Calculated properties

We ran r2SCAN+rVV10 on a shorted capacitor of polar (Pca21) HfO2 (001) between N-ended HfN(111) electrodes (8 cation planes thick, rock-salt HfN strained to fit the film, abrupt single-domain model, polarization counted from cubic fluorite, at the interface that the polarization points away from) (remark: not checked against measurements; the electrode is strained by up to 5.8%; an electrode reconstructed; the film reconstructed here) and found that its areal density of contacts from the film's Hf to the electrode's Hf is 14.0 per nm², its shortest length of contacts from the film's Hf to the electrode's Hf is 3.09 Å and its mean length of contacts from the film's Hf to the electrode's Hf is 3.75 Å.